DFT results

According to HSE06 on r²SCAN geometries, an O atom (bonded to 2 In and 1 Ga; 2.75 Å from the defect) at interstitial H (charge -1; as H on metal; nearest metals In at 1.8 Å, Ga at 2.7 Å, Zn at 2.8 Å, Ga at 3.1 Å and In at 3.3 Å) in low-density a-InGaZnO4 (ρ = 4.75 g/cm³) (remark: such values missed their lab check; a learned potential made the glass; usually not the lowest form at this charge) has a nuclear quadrupole coupling constant C_Q of ¹⁷O of 5.03 MHz.